Calculated properties

When trigonal RbMgSbBr6 in P312 is calculated with r2SCAN+D3(BJ)-ATM, the cell volume per atom is 36 A^3/atom.